DFT results

When the gas-phase ion-pair formation e⁻ + AlMePh → AlMe⁺ + Ph⁻ + e⁻ is calculated with CCSD(T)//ωB97X-D3(BJ) (remark: not checked against measurements), the thermodynamic energy threshold E_thr at 0 K is 9.05 eV.
We ran r²SCAN ΔSCF on r²SCAN+rVV10 geometries on a C atom (in C6H18HfN3; bonded to 3 H and N; C-N 1.47 Å; one of 5 alike) of the adsorbed product of the step Hf(NMe2)4 → Hf(NMe2)3* + NMe2* on clean Rh(111) surface (coverage 1.01 per nm²) (remark: its lab check passed, but had no case like this; the product may have lower forms) and found that its Fermi-referenced C 1s XPS binding energy calibrated to a single measured peak is 285.38 eV.
When one N2 molecule in methylated silica glass (SiCOH) with three Si atoms per methyl group (simulation cell Si30C10O55H30) (at one cell's bottleneck, centred 2.17 Å from the nearest atom of the undisturbed glass, closest contact N to H 2.44 Å, at the transition state) is calculated with r²SCAN+rVV10 (remark: the glass is a bond-switching model; what the saddle joins is unconfirmed; the barrier is only a lower bound for its path), the sum of the net Bader charges of the molecule's atoms is -0.03 e, the bond length of the molecule is 1.113 Å, the maximum host-atom displacement is 2.10 Å and the glass strain energy is 0.29 eV.
We ran PBEsol ΔSCF on r²SCAN+rVV10 geometries on a surface Co atom (bonded to 9 Co, and to C of the adsorbate; 0.1 Å above the adsorbate-free surface's top heavy atom; one of 2 alike) beside reacted AlEt3 (split into C4H10Al (on Co) and C2H5 (on Co)) on clean Co(0001) surface (coverage 1.19 per nm²) (remark: its lab check passed, but had no case like this; its calibration, in a metal, may not carry over; other products may be lower; about the mean of a spin-split line) and found that its Fermi-referenced Co 2p3/2 XPS binding energy calibrated to a single measured peak is 778.22 eV.